Computed values

* amorphous HfO2 film surface with an areal OH density of 6.7/nm², reaction Hf(NEtMe)4 → HfC12H32N4(H)* (in which the surface's O-H bond parts, with what it took from the surface in brackets; Hf(NEtMe)4 = tetrakis(ethylmethylamido)hafnium) at a full inhibitor layer of bis(dimethylamino)dimethylsilane (bound by SiMe2(NMe2)2 + H* → SiC4H12N* + C2H7N; 1.7 per nm²), surface cell area 1.19 nm², p = 10 Pa: transition-state theory on optB88-vdW//r2SCAN+rVV10 (remark: not checked against measurements; a product has no bond to the surface, and might desorb; one patch of a glass that a learned potential made; the product can fall back, so it assumes a further step that takes 1 s; with estimated vibrations) common logarithm of the net per-site reaction rate in s⁻¹ at 150 °C, competition from other reactions ignored -6.9, common logarithm of the net per-site reaction rate in s⁻¹ at 250 °C, competition from other reactions ignored -9.1, common logarithm of the net per-site reaction rate in s⁻¹ at 350 °C, competition from other reactions ignored -10.6
* Ru(0001), with a full layer of H in fcc hollows, reaction Hf(NMe2)4 → C8H23HfN4* + H* (by C-H scission; Hf(NMe2)4 = tetrakis(dimethylamido)hafnium), 1.01 nm² cell, gas at 10 Pa: transition-state theory on optB88-vdW//r2SCAN+rVV10 (remark: r2SCAN+rVV10 missed its lab check on sticking probabilities; another reaction may be faster; assumes that the H is carried off; from a constrained structure, not a true saddle; with estimated vibrations) common logarithm of the net per-site reaction rate in s⁻¹ at 150 °C, competition from other reactions ignored -2.3, common logarithm of the net per-site reaction rate in s⁻¹ at 250 °C, competition from other reactions ignored -2.4, common logarithm of the net per-site reaction rate in s⁻¹ at 350 °C, competition from other reactions ignored -2.4, common logarithm of the net per-site reaction rate in s⁻¹ at 450 °C, competition from other reactions ignored -2.4
* bare Cu(111), reaction Ru(PhEt)(Et-chd) → Ru(Et-chd)* + PhEt* (Ru(PhEt)(Et-chd) = (1-ethyl-1,4-cyclohexadiene)(ethylbenzene)ruthenium) at a full inhibitor layer of 3-hexyne (bound by hexyne → C6H9* + ½ H2; 2.7 per nm²), less one molecule per cell,, 1.48 nm² cell, gas at 10 Pa: transition-state theory on r2SCAN+rVV10 (remark: not checked against measurements; a by-product's leaving isn't counted; from a constrained structure, not a true saddle; the inhibitors move aside, over an unknown barrier; the product can fall back, so it assumes a further step that takes 1 s; with estimated vibrations) common logarithm of the net per-site reaction rate in s⁻¹ at 150 °C, competition from other reactions ignored -8.5, common logarithm of the net per-site reaction rate in s⁻¹ at 250 °C, competition from other reactions ignored -9.2, common logarithm of the net per-site reaction rate in s⁻¹ at 350 °C, competition from other reactions ignored -9.7
* Mo (110), bare, reaction MoF6 → MoF4* + F* + F* at a full inhibitor layer of butylphosphonic acid (bound by BuPO3H2 → PC4H10O3* + ½ H2; 5.9 per nm²), less one molecule per cell,, surface cell area 1.54 nm², p = 10 Pa: transition-state theory on rev-vdW-DF2//r2SCAN+rVV10 (remark: not checked against measurements; each molecule is taken to wait as the bound ion; from a constrained structure, not a true saddle; its electronic state is in doubt; other bonds change too; the adsorbed precursor is ionized, so this holds only at about one per cell; the final products' energy is unknown; the reference layer relaxed to a lower form; the top may be a constrained point on the way into the layer; with estimated vibrations) common logarithm of the net per-site reaction rate in s⁻¹ at 250 °C, competition from other reactions ignored -18.9, common logarithm of the net per-site reaction rate in s⁻¹ at 400 °C, competition from other reactions ignored -11.9, common logarithm of the net per-site reaction rate in s⁻¹ at 550 °C, competition from other reactions ignored -8.8
* amorphous Si3N4 with 4.3 NH2 and 4.3 NH per nm², reaction [C9H21NO3Si]H* + Hf(NMe2)4 → [C9H21NO3Si]Hf(NMe2)3* + HNMe2 (Hf(NMe2)4 = tetrakis(dimethylamido)hafnium) at a full inhibitor layer of (3-aminopropyl)triethoxysilane (bound by APTES → SiC9H22NO3* + H*; 1.7 per nm²), 1.16 nm² cell, gas at 10 Pa: transition-state theory on rev-vdW-DF2//r2SCAN+rVV10 (remark: not checked against measurements; an unconfirmed saddle; its edge-sharing tetrahedra may be unusually reactive; one patch of a glass that a learned potential made; the reference layer relaxed to a lower form; the separated products may be too high; the slab has a lower form; with estimated vibrations) common logarithm of the net per-site reaction rate in s⁻¹ at 150 °C, competition from other reactions ignored -9.8, common logarithm of the net per-site reaction rate in s⁻¹ at 250 °C, competition from other reactions ignored -9.4, common logarithm of the net per-site reaction rate in s⁻¹ at 350 °C, competition from other reactions ignored -9.1
* clean TiN(100), reaction Ru(tmm)(CO)3 → Ru(tmm)(CO)2* + CO* (Ru(tmm)(CO)3 = tricarbonyl(trimethylenemethane)ruthenium) at a full inhibitor layer of phenylphosphonic acid (bound by PhPO3H2 → PC6H6O3* + ½ H2; 4.5 per nm²), surface cell area 1.78 nm², p = 10 Pa: transition-state theory on r2SCAN+rVV10 (remark: not checked against measurements; from a constrained structure, not a true saddle; its electronic state is in doubt; the final products' energy is unknown; with estimated vibrations) common logarithm of the net per-site reaction rate in s⁻¹ at 150 °C, competition from other reactions ignored -48.0, common logarithm of the net per-site reaction rate in s⁻¹ at 250 °C, competition from other reactions ignored -39.2, common logarithm of the net per-site reaction rate in s⁻¹ at 350 °C, competition from other reactions ignored -33.3
* W(110), with half a layer of O in threefold hollows (2×1), reaction [C4H9S]* + MoCl5 → Cl* + [C4H9S]MoCl4* at a full inhibitor layer of butanethiol (bound by BuSH → C4H9S* + ½ H2; 5.3 per nm²), less one molecule per cell,, 1.70 nm² cell, gas at 10 Pa: transition-state theory on optB88-vdW//r2SCAN+rVV10 (remark: not checked against measurements; each molecule is taken to wait as the bound ion; from a constrained structure, not a true saddle; the adsorbed precursor is ionized, so this holds only at about one per cell; the product can fall back, so it assumes a further step that takes 1 s; the reference layer relaxed to a lower form; the top may be a constrained point on the way into the layer; with estimated vibrations) common logarithm of the net per-site reaction rate in s⁻¹ at 250 °C, competition from other reactions ignored -4.4, common logarithm of the net per-site reaction rate in s⁻¹ at 400 °C, competition from other reactions ignored -4.8, common logarithm of the net per-site reaction rate in s⁻¹ at 550 °C, competition from other reactions ignored -6.4
* Pt (111), bare, reaction C5H14NSi* → CH2* + C4H12NSi* at a full inhibitor layer of (dimethylamino)trimethylsilane (bound by SiMe3(NMe2) → SiC5H14N* + ½ H2; 1.8 per nm²), slab cell with a surface area of 1.67 nm²: transition-state theory on r2SCAN+rVV10 (remark: this method missed its lab check on layers' densities and losses; faster ways of decomposing weren't searched; the product can fall back, so it assumes a further step that takes 1 s; the products may lie far above their lowest places; with estimated vibrations) common logarithm of the net per-site reaction rate in s⁻¹ at 150 °C, competition from other reactions ignored 0.7, common logarithm of the net per-site reaction rate in s⁻¹ at 250 °C, competition from other reactions ignored 0.5, common logarithm of the net per-site reaction rate in s⁻¹ at 350 °C, competition from other reactions ignored 0.3, common logarithm of the net per-site reaction rate in s⁻¹ at 450 °C, competition from other reactions ignored 0.2
* amorphous WO3 with 4.1 OH per nm² (a model of tungsten's native oxide), reaction C6H11O* + H2O → C6H12O + OH* at a full inhibitor layer of 3-hexyne (bound by hexyne + H* → C6H11*; 2.7 per nm²), 1.46 nm² cell, gas at 10 Pa: transition-state theory on rev-vdW-DF2//r2SCAN+rVV10 (remark: r2SCAN+rVV10 missed its lab check on layers' densities and losses; one patch of a glass that a learned potential made; the loss may only thin the layer) common logarithm of the net per-site reaction rate in s⁻¹ at 150 °C, competition from other reactions ignored -13.2, common logarithm of the net per-site reaction rate in s⁻¹ at 250 °C, competition from other reactions ignored -10.6, common logarithm of the net per-site reaction rate in s⁻¹ at 350 °C, competition from other reactions ignored -8.9, common logarithm of the net per-site reaction rate in s⁻¹ at 450 °C, competition from other reactions ignored -7.6
* clean (001) surface of C54-TiSi2, reaction Hf(MeCp)2Me(OMe) → C14H19HfO* + H* (by C-H scission; Hf(MeCp)2Me(OMe) = methoxo(methyl)bis(methylcyclopentadienyl)hafnium), surface cell area 1.57 nm², p = 10 Pa: transition-state theory on optB88-vdW//r2SCAN+rVV10 (remark: r2SCAN+rVV10 missed its lab check on sticking probabilities; a lower, reacted state exists; assumes that the H is carried off; the saddle may be that of another motion; the slab has a lower form; with estimated vibrations) common logarithm of the net per-site reaction rate in s⁻¹ at 150 °C, competition from other reactions ignored 4.1, common logarithm of the net per-site reaction rate in s⁻¹ at 250 °C, competition from other reactions ignored 4.1, common logarithm of the net per-site reaction rate in s⁻¹ at 350 °C, competition from other reactions ignored 4.0, common logarithm of the net per-site reaction rate in s⁻¹ at 450 °C, competition from other reactions ignored 4.0
* amorphous SiO2 film surface with an areal OH density of 4.1/nm², reaction O-[C3H9Si]* + GaCl3 → O-GaCl2* + [C3H9Si]Cl at a full inhibitor layer of (dimethylamino)trimethylsilane (bound by SiMe3(NMe2) + H* → SiC3H9* + C2H7N; 2.8 per nm²), surface cell area 1.45 nm², p = 10 Pa: transition-state theory on HSE06-D3(BJ)//r2SCAN+rVV10 (remark: not checked against measurements; one patch of a glass that a learned potential made; the slab has a lower form; with estimated vibrations) common logarithm of the net per-site reaction rate in s⁻¹ at 150 °C, competition from other reactions ignored -12.0, common logarithm of the net per-site reaction rate in s⁻¹ at 250 °C, competition from other reactions ignored -9.9, common logarithm of the net per-site reaction rate in s⁻¹ at 350 °C, competition from other reactions ignored -8.5
* amorphous TiO2 film surface with an areal OH density of 4.1/nm², reaction O-[C3H9Si]* + TiCl4 → O-TiCl3* + [C3H9Si]Cl at a full inhibitor layer of (dimethylamino)trimethylsilane (bound by SiMe3(NMe2) + H* → SiC3H9* + C2H7N; 3.4 per nm²), surface cell area 1.46 nm², p = 10 Pa: transition-state theory on HSE06-D3(BJ)//r2SCAN+rVV10 (remark: not checked against measurements; one patch of a glass that a learned potential made; with estimated vibrations) common logarithm of the net per-site reaction rate in s⁻¹ at 150 °C, competition from other reactions ignored -4.2, common logarithm of the net per-site reaction rate in s⁻¹ at 250 °C, competition from other reactions ignored -2.9, common logarithm of the net per-site reaction rate in s⁻¹ at 350 °C, competition from other reactions ignored -2.6